First-principles data

the gas-phase ion-pair formation e⁻ + BMe2(OMe) → BMe2⁺ + OCH3⁻ + e⁻ was studied in ωB97M-V//ωB97X-D3(BJ) (remark: not checked against measurements), where its 0 K thermochemical limit for the reaction equals 10.26 eV.
Within ωB97M-V//ωB97X-D3(BJ), the gas-phase dissociation IrH(CO)⁺ → Ir(CO) + H⁺ (remark: not checked against measurements; includes a large, rough spin-orbit shift) is found to have a dissociation energy at 0 K of 8.01 eV.
Within a collision-limit estimate on CCSD(T)//PBE0-D3(BJ), the gas-phase reaction Si(NHMe)4 → Si(NHMe)3 + NHMe (remark: not checked against measurements) is found to have a log10 of the upper-bound first-order rate constant (s⁻¹) in the high-pressure limit at 200 °C of -28.4, a log10 of the upper-bound first-order rate constant (s⁻¹) in the high-pressure limit at 300 °C of -19.9 and a log10 of the upper-bound first-order rate constant (s⁻¹) in the high-pressure limit at 400 °C of -13.9.
Within DFT (r2SCAN), a substitutional nitrogen impurity (N_O) in amorphous In-Ga-Zn-O of composition In:Ga:Zn = 2:1:1 (on O site, pre-defect bond distances 1.98 Å to Zn and 2.07/2.15/2.28 Å to In, EC − EF = 0, w.r.t. ½N2 and ½O2) (remark: a learned potential made the glass; not checked against measurements, and a related check on crystals missed; a single hole may be bound too weakly; one site in one model) is found to have a defect formation energy, q = 0 of 4.92 eV.
The reaction MoOCl4 → MoOCl3* + Cl* at a full inhibitor layer of acetylacetone (enol) (bound by Hacac → C5H7O2* + ½ H2; 3.4 per nm²), less one molecule per cell, on clean TiN (100) facet (surface cell area 1.78 nm², p = 10 Pa) was studied in transition-state theory on r2SCAN+rVV10 (remark: not checked against measurements; from a constrained structure, not a true saddle; its electronic state is in doubt; with estimated vibrations), where its log10 of the rate constant of the reverse reaction in s⁻¹ at 400 °C equals 12.6 and its base-10 logarithm of the per-site forward rate in s⁻¹ at 400 °C, assuming no reverse reaction equals 4.1.
An H atom (neighbours Zn at 1.76 Å (which has 4 O), Zn at 1.77 Å (5 O); nearest O at 2.29 and 2.39 Å) with the most spin in its sphere at an O vacancy holding two H (charge +1; as two H on metals; the missing O was bonded to 2 In and 2 Zn; nearest metals Zn at 1.9 Å, In at 2.1 Å, In at 2.3 Å, Zn at 3.0 Å and Zn at 3.4 Å) in amorphous In-Zn-O with In:Zn = 1:2 was studied in HSE06 on r2SCAN geometries (remark: a learned potential made the glass; this form is never the stable one in HSE06), where its s-orbital spin population in the atom's PAW sphere equals 0.231 electrons.
Within optB88-vdW//rev-vdW-DF2, the (021) facet of ZrSi2 (space group No. 63) (outer planes as cut: Si/Si/Si/Zr at depths of 0.0/0.9/1.3/2.0 Å, axes: 3.7 × 14.8 × 3.7 Å) (remark: not checked against measurements; the surface reconstructs far from this termination) is found to have an E_surf (at mid-range chemical potentials) of 1.73 J/m².
Within r2SCAN+rVV10, the ligand transfer F* + Al(C2H5)3 → C2H5* + AlF(C2H5)2, which hands C2H5 to a top Zn atom (originally bonded to 4 F and 1 O) on fluorinated wurtzite ZnO(10-10) with 11.9 F/nm² (lateral cell area of 1.34 nm²) (remark: not checked against measurements; the surface is metastable, as it has a lower form) is found to have a ΔE_rxn (separated reactants → separated products) of -0.56 eV.
Within PBEsol on HSE06 geometries, the O-O pair (O_i–O_i) in cubic In2O3 (charge +1, spin 1/2, about C1 symmetry, nucleus: In with 5 O at 2.06 to 2.20 Å, 3.02 Å from the atom with the most spin) (remark: the isotropic part lacks core polarization) is found to have an A_iso(¹¹⁵In) of -33.2 MHz and a ¹¹⁵In dipolar hyperfine coupling T (A∥ = A_iso + 2T) of 3.24 MHz.
Within B2GP-PLYP-D3(BJ)//ωB97X-D3(BJ), the gas-phase dissociative ionization e⁻ + IrF(NH2) → IrF + NH2⁺ + 2 e⁻ (remark: not checked against measurements; includes a large, rough spin-orbit shift; a ground state's spin is unsure; spin-contaminated) is found to have a 0 K thermochemical limit for the reaction of 14.81 eV.
Within hybrid DFT (HSE06), an interstitial W atom (W_i) in monoclinic HfO2 (space group No. 14) (charge -1, spin 1/2, about C1 symmetry, nucleus: O with 4 Hf at 2.15 to 2.26 Å, 3.03 Å from the atom with the most spin) is found to have an isotropic hyperfine interaction with the oxygen-17 nucleus of -43.4 MHz, a ¹⁷O anisotropic hfi parameter (A∥ − a)/2 of -6.60 MHz, a quadrupolar coupling constant χ of oxygen-17 of -0.62 MHz, an asymmetry parameter η of 0.46, a Voronoi spin population of the atom of 0.070 electrons and a s-orbital spin population in the atom's PAW sphere of 0.005 electrons.
the gas-phase dissociative ionization e⁻ + HfCp(OMe) → HfCp⁺ + OCH3 + 2 e⁻ was studied in ωB97M-V//ωB97X-D3(BJ) (remark: not checked against measurements; spin-contaminated; a ground state's spin is unsure), where its 0 K thermochemical limit for the reaction equals 11.23 eV.